Simulation summary

PBE predicts that Hg2ZnTe3 in Imm2 (-2.25% uniaxial strain along [100]) has an a of 4.482 Å, a cell length b of 13.75 Å, a unit-cell parameter c of 6.600 Å, a mass density of 6.933 g/cm3, a nearest-neighbor distance averaged over all atoms of 2.742 Å and a shortest Te–neighbor distance in the first coordination shell of 2.677 Å. PBE+U predicts that orthorhombic Ag2CoF7Fe in Ima2, no. 46 has an a of 10.53 Å, a cell length b of 7.894 Å and a unit-cell parameter c of 7.456 Å.